At the r²SCAN+rVV10 with HSE06 band edges level, a selenium-on-cadmium antisite defect in ordered Cd0.5Zn0.5Se [Pmn21, No. 31] (growth conditions most conducive to defect formation) (remark: further charges may be stable) shows a defect formation enthalpy with the Fermi energy at midgap of 1.33 eV.